{"formula": "AgAl3Ba", "sg": "No. 107", "xc": "PET-OMAD-S (machine-learned potential)", "remark": "without LO-TO splitting", "top optical phonon [cm-1]": 269}
{"formula": "F4Ge", "sg": "No. 217", "xc": "DD-RSH-CAM", "calculated band gap [eV]": 13.95}
{"formula": "F6LaW", "sg": "No. 225", "xc": "DFT-HSE06", "remark": "doubtful: the result may have an error that comes from the set-up or the analysis", "lowest optical phonon at the zone centre (negative if imaginary) [cm⁻¹]": -1494}
{"formula": "AlFe2Mn4Pb", "sg": "No. 139", "xc": "mBEEF", "net moment [μB/atom]": 2.27}
{"formula": "Pt2W", "sg": "No. 139", "xc": "rev-vdW-DF2", "remark": "doubtful", "mean Fermi velocity [10⁵ m/s]": 2.261}
{"formula": "Pt3Ta2", "sg": "No. 69", "xc": "vdW-DF2", "density of states within about 0.4 eV of the Fermi level [states/eV per atom]": 0.724}
{"formula": "Al3VZr2", "sg": "No. 166", "case": "+2.4% uniaxial strain along [0001], other dimensions held", "xc": "DFT-r2SCAN", "lowest optical phonon at the zone centre (negative if imaginary) [cm⁻¹]": 139.6}
{"formula": "BaGe2ScZn2", "sg": "No. 164", "xc": "DFT-HSE06", "remark": "doubtful: it includes the strain energy of another functional's geometry", "energy of formation [eV/atom]": -0.53}
{"formula": "BaSn3Te4", "sg": "Cmmm", "xc": "PBE0", "calculated band gap [eV]": 1.13}
{"formula": "SnGeSiO6", "sg": "P312", "case": "-4.5% biaxial strain in the (0001) plane", "xc": "DFT-PBEsol", "energy relative to the unstrained cell [meV/atom]": 65.35, "mean in-plane stress, positive in tension [GPa]": -25.40}
{"formula": "B2NP", "sg": "P-4m2", "case": "+3% biaxial strain in the (110) plane, other dimensions held", "xc": "GFN1-xTB (tight binding)", "remark": "without LO-TO splitting", "top optical phonon [cm-1]": 887}
{"formula": "NaInSnF6", "sg": "P312", "case": "-0.5% biaxial strain in the (0001) plane", "xc": "DFT-HSE06", "remark": "without LO-TO splitting", "top optical phonon [cm-1]": 557}